Simulation summary

At the DD-PBE0 on HSE06 geometries level, C on Al's site next to Ge on Al's site in α-Al2O3 (R-3c) (charge +1, spin 1/2, about C3 symmetry, nucleus: C with 3 O at 1.39 Å, part of the defect and with the most spin) shows an isotropic ¹³C hyperfine coupling a of 392 MHz, an axial ¹³C hyperfine coupling b (A∥ = a + 2b) of 81.1 MHz and a net spin on the atom (in its Voronoi cell) of 0.685 electrons.
At the r2SCAN meta-GGA level, TiO2 (P42/mnm) (rutile-type structure, in tension along [001], other stresses relaxed) (remark: past the first instability in r2SCAN) shows a true tensile stress (at 1% tensile strain) of 3.92 GPa, a true tensile stress (at 2.5% tensile strain) of 9.31 GPa, a true tensile stress (at 5% tensile strain) of 17.2 GPa, a true tensile stress (at 7.5% tensile strain) of 23.9 GPa, a true tensile stress (at 10% tensile strain) of 29.4 GPa and a true tensile stress (at 12.5% tensile strain) of 34.2 GPa.
At the r2SCAN meta-GGA level, an O atom (bonded to 2 In and 2 Zn; 3.77 Å from the defect) at an O vacancy (charge +2; the missing O was bonded to 1 In and 3 Zn; nearest metals Zn at 1.8 Å, Zn at 2.0 Å, Zn at 2.2 Å, In at 2.4 Å and Ga at 3.5 Å) in a-InGaZnO (In:Ga:Zn = 1:1:4) (remark: such values missed their lab check; a learned potential made the glass) shows a quadrupole coupling C_Q of ¹⁷O of 2.58 MHz and a field-gradient asymmetry η of 0.63.
According to r2SCAN meta-GGA, an O atom (bonded to 2 In, 1 Ga and 1 Zn; 3.88 Å from the defect) at interstitial H (charge +1; as a hydroxyl; nearest metals Zn at 2.3 Å, Ga at 2.3 Å, Zn at 2.8 Å, Ga at 2.9 Å and Ga at 3.0 Å) in amorphous In-Ga-Zn oxide (In:Ga:Zn = 1:3:2) (remark: such values missed their lab check; a learned potential made the glass; includes a lasting rearrangement of the glass) has a quadrupole coupling C_Q of ¹⁷O of -2.58 MHz and a field-gradient asymmetry η of 0.73.
At the HSE06 on r2SCAN geometries level, an O atom (bonded to 3 Ga; 2.43 Å from the defect) (the higher in coupling of 2 such) at an O vacancy (charge +2; the missing O was bonded to 1 In and 2 Ga; nearest metals Ga at 2.2 Å, Ga at 2.4 Å, Ga at 2.8 Å, Ga at 2.8 Å and In at 2.9 Å) in amorphous indium gallium oxide with an atomic In:Ga ratio of 1:5 (remark: such values missed their lab check; a learned potential made the glass) shows a quadrupole coupling C_Q of ¹⁷O of 6.18 MHz.
At the r2SCAN+rVV10 level, initially clean W(110) after adsorption of 1.2 Br atoms per nm² (0.85 nm² cell) shows a mean Bader charge before the modification (surface W bonded to 1 Br of the added atoms) of -0.07 e, a mean Bader charge after the modification (surface W bonded to 1 Br of the added atoms) of 0.08 e, a mean length of the intact back bonds to W before the modification (surface W bonded to 1 Br of the added atoms) of 2.717 Å and a mean length of the intact back bonds to W after the modification (surface W bonded to 1 Br of the added atoms) of 2.740 Å.
According to r2SCAN meta-GGA, crystalline InGaZnO₄ (R3m) at a substitutional V doping level of 1.4×10²¹/cm³ (In-site fraction 11.1%) (crystal with Ga and Zn in separate layers, periodic array of neutral dopants, at the undoped r2SCAN lattice, site symmetry m, no spin-orbit coupling) (remark: not checked against measurements; another form is close in energy, and other methods may prefer it; the relaxation didn't fully converge) has a mean energy of the second-lowest minority-spin V d level in the conduction band (above the valence band edge) of 5.29 eV, a bottom of the second-lowest minority-spin V d level in the conduction band (above the valence band edge) of 4.70 eV, a top of the second-lowest minority-spin V d level in the conduction band (above the valence band edge) of 6.33 eV, a filling of the second-lowest minority-spin V d level in the conduction band of 0.0 % and a share on V of the second-lowest minority-spin V d level in the conduction band of 48 %.
At the r2SCAN ΔSCF on HSE06 geometries level, a Ge atom (bonded to 3 Ge at 2.47 to 2.49 Å; 0.0 Å from the defect's centre; 1.3 Å into the Ge from the interface) at a Ge dangling bond (backed by three Ge) (charge -1; 1.3 Å into the Ge from the interface) in a stack of GeO2 on Ge(001) (remark: atoms' shifts narrowly missed their lab check; one small model of the interface) shows a core-level Ge 2p binding-energy shift (relative to the mean line inside the Ge without the defect) of -1.03 eV.
According to PBEsol on r2SCAN geometries, an interstitial Ni impurity in hydrogenated silicon carbonitride dielectric (amorphous SiCN:H, [H] = 21 at.%) (charge 0, mean over cells) (remark: not checked against measurements; the glass is a bond-switching model; the guest binds to a flaw of the glass in some cells) has a barrier to migrate 10 Å from its lowest site of 2.16 eV.
According to r2SCAN meta-GGA, P replacing Si at the NiSi₂(111)/TiN(111) coincidence interface (Si-terminated NiSi₂, Ti-terminated TiN) (substituting on the most open Si site, one solute atom per 0.88 nm², matched at 7:12 surface cells, rotated by 10.9°, TiN strained by -2.8% and -2.8%) (remark: not checked against measurements; an idealized interface, with no sites tried inside the TiN) has a segregation energy from a substitutional site in bulk NiSi2 (negative if bound) of -0.92 eV.
At the ωB97M-V/SMD//B3LYP-D4 level, the second transition state (TS2) on the pathway in which OH⁻ attacks Si(OH)₃-Ge(GeH₃)₃ (a cluster representing SiGe) in water and breaks its Si–Ge bond (3 further explicit waters, etchant at 1 mol/L, associative path; at this point: Si-Ge breaks) shows a Si-Ge Wiberg bond order (bond to the leaving group) of 0.39, an intrinsic atomic orbital charge on the central Si of 1.79 e and an intrinsic atomic orbital charge on the leaving Ge of -0.34 e.
At the HSE06-D3(BJ)//r2SCAN+rVV10 level, the reaction OH* + MeOH → OMe* + H2O (surface group's replacement) on bixbyite-type Y₂O₃(111), hydroxylated, with a bridging OH density of 3.1 nm⁻² (1.94 nm² cell) shows a theoretical gap of the thin slab with its surface states (before the step) of 4.64 eV, a highest occupied level of the slab (before the step, relative to vacuum) of -5.83 eV, a lowest unoccupied level of the slab (before the step, relative to vacuum) of -1.19 eV and a theoretical gap of the thin slab with its surface states (at the transition state) of 4.65 eV.
At the r2SCAN meta-GGA level, an O atom (bonded to 3 Zn; to 1 In and 3 Zn without the defect; 1.69 Å from the defect) at interstitial H (charge -1; as a hydroxyl; nearest metals Zn at 2.5 Å, Zn at 2.6 Å, Zn at 2.6 Å, Zn at 2.7 Å and In at 2.7 Å) in amorphous indium zinc oxide with an atomic In:Zn ratio of 1:5 (remark: such values missed their lab check; a learned potential made the glass; it may ionize in a larger cell; metals trap two of the electrons, and in HSE06 such forms are almost never as stable as charge +1; includes a lasting rearrangement of the glass) shows a quadrupole coupling C_Q of ¹⁷O of 2.48 MHz and a field-gradient asymmetry η of 0.66.
At the r2SCAN+rVV10 level, the band of the antisymmetric Ru-O stretch of O bonded to two Ru (one mode per cell) at the reacting site after the step RuO4 → RuO3* + O* on bare Ru(0001) (1.0 nm² cell) (remark: not checked against measurements; the product may have lower forms) shows an infrared intensity (per cell, field normal to the surface) of 1.2 km/mol.
At the r2SCAN on r2SCAN+rVV10 geometries level, bromine-doped 2H-WSe₂ (P63/mmc) at a doping concentration of 2.0×10²¹ cm⁻³ (6.25% of Se sites) (bulk layered crystal, periodic array of neutral dopants, at the undoped r2SCAN+rVV10 lattice) (remark: not checked against measurements) shows a change from spin-orbit coupling in the Fermi level's depth in the band (undoped host with as many electrons in rigid bands) of -0.016 eV.
According to HISS, Li on Ga's site next to interstitial H in beta-Ga2O3 (C2/m) (on the Ga site with 4 O neighbours at a mean 1.84 Å, net spin 2 μB at charge +1 and 1 μB at charge 0) (remark: this method missed its lab check) has a transition level above valence band (+1/0) of 1.64 eV and a transition level below conduction band (+1/0) of 3.75 eV.
At the binary-encounter-Bethe (BEB) theory on G0W0 levels//ωB97X-D3(BJ) level, gaseous MoF5(NHtBu) (name: (tert-butylamido)pentafluoromolybdenum) (remark: not checked against measurements) shows an electron-impact ionization rate coefficient (Maxwellian electrons, kT = 2 eV) of 1.6e-16 m³/s, an electron-impact ionization rate coefficient (Maxwellian electrons, kT = 3 eV) of 2e-15 m³/s, an electron-impact ionization rate coefficient (Maxwellian electrons, kT = 5 eV) of 1.8e-14 m³/s and an electron-impact ionization rate coefficient (Maxwellian electrons, kT = 10 eV) of 1.2e-13 m³/s.
According to DD-r2SCAN, substitutional vanadium on the Hf site in hafnium(IV) silicate (I4₁/amd) (net spin 2 μB at charge -1 and 3 μB at charge -2) (remark: such values missed their lab check) has an emission width at 0 K (electron capture at charge -1) of 0.65 eV and an emission width at 0 K (hole capture at charge -2) of 0.56 eV.
At the DFT-LDA level, wurtzite AlN with Hf on 6.25% of the cation sites and compensating vacancies on 2.08% of the cation sites ((0001) film at -3% biaxial strain, one quasi-random Al44Hf3N48 cell, uniform polarization reversal through the layered hexagonal structure) (remark: the same calculation in r2SCAN+rVV10 missed its lab check; real films switch at far lower fields) shows an intrinsic coercive field from the path's steepest slope (forward) of 43.0 MV/cm and an intrinsic coercive field from the path's steepest slope (backward) of 43.0 MV/cm.
At the r2SCAN+rVV10 level, the ligand transfer F* + Zn(CH3)2 → CH3* + ZnF(CH3), which hands CH3 to a top La atom (originally bonded to 9 F) on LaF₃(0001) (1.33 nm² cell) shows a zero-point correction to the activation barrier (from the adsorbed state) of -0.06 eV, a zero-point correction to the transition-state energy (relative to the separated reactants) of 0.00 eV and a zero-point correction to the adsorption energy before reaction of 0.05 eV.
According to PBEsol on HSE06 geometries, substitutional S on the O site in hafnium zirconate (Pc) (polar orthorhombic phase, Hf and Zr in alternate (001) planes, charge -1, spin 1/2, on the O site with 1 Hf and 2 Zr at a mean 2.11 Å, about C1 symmetry, nucleus: S with 2 Zr at 2.37 to 2.41 Å, 2 Hf at 2.47 to 3.00 Å and 2 O at 2.62 to 2.72 Å, part of the defect, 2.37 Å from the atom with the most spin) has a quadrupole coupling eQVzz/h of ³³S of -7.38 MHz and a net spin on the atom (in its Voronoi cell) of 0.012 electrons.
According to optB88-vdW on rev-vdW-DF2 geometries, an ordered monolayer of the carboxylic acid C12H25NO2 (R-COOH → RCOO* + ½ H2, R = 11-aminoundecyl) on clean gold (111) surface (3.92 molecules per nm², 2 per cell) (remark: not checked against measurements; noisy by about 0.05 eV; without the herringbone reconstruction) has a work function of the uncoated surface of 5.50 eV.
At the rev-vdW-DF2//r2SCAN+rVV10 level, the reaction Cd* + F* + Zn(C2H5)2(g) → Cd(C2H5)* + ZnF(C2H5)(g) at a top Cd atom (originally bonded to 7 F) on CdF2(111) (1.50 nm² cell) (remark: not checked against measurements; a state may be metastable) shows a reaction energy of the ligand's uptake of 0.63 eV.
According to PBE0-D3(BJ)//ωB97X-D3(BJ), the gas-phase ion-pair formation e⁻ + AlCl2(iPr-amd) → AlCl(iPr-amd)⁺ + Cl⁻ + e⁻ (iPr-amd: N,N'-diisopropylacetamidinato) (remark: not checked against measurements) has a thermochemical threshold energy at 0 K of 7.19 eV.